Simulation summary

At the optB86b-vdW level, monolayer WS2 on a polar monolayer of α-In2Se3 (√7×√7 on 2×2 cells, rotated by 19°, the polar layer strained to fit, the polar layer's dipole away from WS2, which lies on its sixfold side) (remark: not checked against measurements) shows a valence band edge of WS2 relative to the vacuum below the polar layer of -4.975 eV, a conduction band offset (WS2's edge minus the polar layer's) of 1.622 eV and a conduction band edge of WS2 relative to the vacuum below the polar layer of -3.084 eV.

According to optB88-vdW//rev-vdW-DF2, NiCl2 adsorbed on Si-terminated NiSi2(111) precovered with 15.6 Si per nm² (1.15 nm² cell) (remark: the same calculation in rev-vdW-DF2 missed its lab check on clean surfaces; an adsorbed state may be short-lived; it may split as it lands) has an adsorption energy (negative if bound) of -3.08 eV and a change in adsorption energy from the clean surface (positive if weaker) of 0.10 eV.

At the HISS level, Sn on Ga's site next to interstitial H in wurtzite GaN (P63mc) (net spin 1 μB at charge +1 and 0 μB at charge 0, in a metastable form at charge 0) (remark: one charge is never the lowest (negative U); such values missed their lab check) shows a vertical emission energy if radiative (electron capture at charge +1) of 0.59 eV, a vertical photoionization energy (electron release from charge 0) of 2.38 eV, a vertical emission energy if radiative (hole capture at charge 0) of 1.68 eV and a vertical photoionization energy (hole release from charge +1) of 3.47 eV.

According to r²SCAN on HSE06 geometries, a silver atom occupying a zirconium lattice site in baddeleyite (zirconia) (charge 0, spin 1/2, about C1 symmetry, nucleus: Zr with 7 O at 2.06 to 2.25 Å, 4.76 Å from the atom with the most spin) (remark: a lower, rearranged state exists) has a quadrupole coupling eQVzz/h of ⁹¹Zr of -32.0 MHz and a net spin on the atom (in its Voronoi cell) of 0.002 electrons.

At the HSE06 on r²SCAN geometries level, an In atom (bonded to 5 O; 2.05 Å from the defect) at an O vacancy (charge +2; the missing O was bonded to 1 In and 2 Zn; nearest metals In at 2.1 Å, Zn at 2.3 Å, Zn at 2.4 Å, Zn at 3.1 Å and Zn at 3.1 Å) in amorphous oxide of In and Zn in the atomic ratio 1:5 (remark: such values missed their lab check, which had only other elements; a learned potential made the glass) shows a quadrupole coupling C_Q of ¹¹⁵In of 254 MHz.

At the HSE06 on r²SCAN geometries level, interstitial Zn at the perfect screw dislocation in Si (Fd-3m) (Burgers vector 1/2⟨110⟩, line along ⟨110⟩, core structure: glide set, reconstructed with a double period, one defect per 15.4 Å of line) (remark: the same calculation in r2SCAN missed its lab check; the clean core has a lower form, which was corrected for) shows a binding energy to the dislocation (positive if they attract, Fermi level 0.22 eV above the valence band) of 1.02 eV and a binding energy to the dislocation (positive if they attract, Fermi level 0.95 eV above the valence band) of 1.59 eV.

At the DFT-PBEsol level, adsorbed atomic P on the (0001) surface of Ru (P63/mmc) (unreconstructed, with the A step (close-packed, with a square microfacet), on the vicinal (01-19) surface with terraces 10.5 Å wide on average, between A and B steps in turn, one P per 8.1 Å of step, with P in the terrace's middle, in an fcc hollow, bonded to 3 Ru of the terrace) shows a height above the unrelaxed terrace of 1.72 Å and a shortest P-Ru distance of 2.31 Å.

According to DFT-r2SCAN, polar orthorhombic (Pca21) HfO2 with In on 6.25% of the cation sites and compensating vacancies on 1.56% of the O sites ((111) film at +2% biaxial strain, one quasi-random Hf30In2O63 cell, uniform polarization reversal with the polar and spacer layers swapping roles) (remark: not checked against measurements) has an energy of the reversed state relative to the start, with the dopants left in place of 2.1 meV per formula unit and a spontaneous polarization (half the charge switched along c) of 43.0 μC/cm².